Within ωB97X-D3(BJ), the gas-phase ligand exchange RuHF4 + BH3 → RuH2F3 + BH2F is found to have a d(Ru-F) for the reacting bond of reactant 1 of 1.83 Å, a Mayer bond order in reactant 1 of the Ru–F bond involved in the reaction of 0.88, a Hirshfeld charge of Ru in the first reactant of 0.88 e, a B–H interatomic distance for the bond undergoing reaction in the second reactant of 1.20 Å, a Mayer bond order in reactant 2 of the B–H bond involved in the reaction of 0.98 and a boron partial charge in reactant 2 (Hirshfeld scheme) of 0.18 e.

the gas-phase protolysis RuH2(O)F2 + H2 → RuH3(O)F + HF was studied in ωB97X-D3(BJ) (remark: a species has a lower, rearranged form), where its d(Ru-F) for the reacting bond of reactant 1 equals 1.87 Å, its Mayer bond order in reactant 1 of the Ru–F bond involved in the reaction equals 0.75 and its Hirshfeld charge of Ru in the first reactant equals 0.75 e.